DFT results

* rubidium uranium zirconium oxide (Rb2U3ZrO12) (space group R-3m): r2SCAN formation energy -3.17 eV/atom
* intermetallic Sc2Cu2Ga (space group P4/mbm): r2SCAN formation energy -0.40 eV/atom
* CH5MnO4P (space group Pnma): r2SCAN+rVV10 formation energy -1.29 eV/atom
* Cs4Bi2CuCl12 (space group C2/m): r2SCAN+rVV10 formation energy -1.71 eV/atom